Computed values

monoclinic molybdenum diarsenide (MoAs$_2$) (space group C2/m, #12), C2 starting geometry / r2SCAN / S-wave velocity of the polycrystalline material 3.446 km s⁻¹ / Debye temperature derived from elastic moduli 442.6 K